PBEsol predicts that CaRuIrSi2 (I-4m2, No. 119) has a ΔEf of -0.9 eV/atom.

PBEsol gives an In2PSb(110) slab (I-42d, No. 122) (8.8-Å-thick slab) a surface formation energy of 0.5 J/m2.

DD-RSH-CAM gives a neutral O vacancy (site 1 of 4) in TiSi3O8 (P3) (36-atom cell) a calculated largest spacing between adjacent energy levels near the Fermi level of 8.660 eV and a calculated E_gap (HOMO-LUMO) of 8.660 eV.

ωB97X gives a gallium substitutional on boron (4-fold site) in alpha-potassium octahydrotriborate (1 of 12 replaced) a calculated largest spacing between adjacent energy levels near the Fermi level of 11.88 eV and a calculated E_gap (HOMO-LUMO) of 11.88 eV.

PBEsol gives a barium substitutional on potassium in potassium iodate (R3c, No. 161) (1 of 8 replaced) a cell parameter a of 6.157 Å, a mean distance between the dopant and its 6 nearest neighbours of 2.826 Å and a relative change in volume per atom of -1.556 %.

PBEsol gives a NiAgCu4Al2(11-20) slab (R3m, No. 160) (8.3-Å-thick slab) a vacuum work function of 4.8 eV.

HSE06 gives CsMgAgS2 (Cmme, No. 67) a median optical transition energy of 7.316 eV.

HSEsol predicts that a (100)-cut slab of Pd8Au3 (approx. thickness: 8 Å, orientation: {510} (parent cubic basis), substitution: Ni for outermost Pd) has a mean density of states in a window of roughly ±0.2 eV centred on EF of 0.391 states/eV per atom, a spin polarisation of the electronic states near the Fermi level of -41.35 % and a highest spin moment of any atom of 1.511 μ_B.

HISS predicts that the (100) surface of Rb2CdSnTe4 (I-42m) (4.4 Å film) has a calculated band-gap energy of 2.6 eV.

r²SCAN+rVV10 gives a BaNiSi(100) slab (P4/nmm, No. 129) (10.0-Å-thick slab) a vacuum work function of 2.8 eV.

optB86b-vdW gives a MgRuNiGa(110) slab (F-43m, No. 216) (4.2-Å-thick slab) (remark: doubtful: it includes the strain energy of another functional's geometry) a surface formation energy of 1.6 J/m2.

PBEsol gives a Sr2UCu2S5(010) slab (C2/m, No. 12) (5.9-Å-thick slab) a magnetic moment of 0.2 μB/atom.

r2SCAN gives a LaRhGe2(001) slab (Cmcm, No. 63) (4.3-Å-thick slab) a vacuum work function of 4.0 eV.

PBEsol predicts that Ba2TiMnSe6 (P-3m1, No. 164) (remark: not the ground state) has a magnetic moment of 0.3 μB/atom.

PBEsol predicts that V7Pt (Im-3m, No. 229) has a mean density of states in a window of roughly ±0.4 eV centred on EF of 1.125 states/eV per atom.

DD-RSH-CAM gives a neutral O vacancy in FrInO2 (I-42d) (32-atom cell) a calculated largest spacing between adjacent energy levels near the Fermi level of 3.604 eV and a calculated E_gap (HOMO-LUMO) of 3.604 eV.

LDA predicts that neutral antisite gold on the palladium sublattice in Pd6AuSn12 (R-3, No. 148) (supercell size: 38 atoms, reference: pure elements) (remark: doubtful: it includes the strain energy of another functional's geometry) has a defect formation energy of 0.5 eV.

r²SCAN+SOC gives a BaZnSn2(001) slab (Cmcm, No. 63) (7.1-Å-thick slab) (remark: doubtful: it includes the strain energy of another functional's geometry) a surface formation energy of 0.6 J/m2.

rVV10 gives an atomically thin sheet of BiSbSeTe2 (Cm, No. 8) (number of layers: 2) a harmonic average of the effective mass of holes over crystal directions of 0.252 m0.

LDA predicts that a Ti2Ge(10-10) slab (P-62m, No. 189) (17.9-Å-thick slab) has a mean density of states in a window of roughly ±0.2 eV centred on EF of 0.919 states/eV per atom.

HSE06 predicts that Sc5Ir4Pd (P4/mmm, No. 123) has a calculated band-gap energy of 0.0 eV.

r2SCAN predicts that a Cs2VF4(100) slab (I4/mmm, No. 139) (6.3-Å-thick slab) (remark: not the ground state) has a magnetic moment of 0.4 μB/atom.

r²SCAN+rVV10 gives a Mo2CrRuN4(11-20) slab (P3m1, No. 156) (7.0-Å-thick slab) a vacuum work function of 4.5 eV.

optPBE-vdW gives a CuIn3(110) slab (P21/m, No. 11) (7.1-Å-thick slab) (remark: doubtful: it includes the strain energy of another functional's geometry) a surface formation energy of 0.5 J/m2.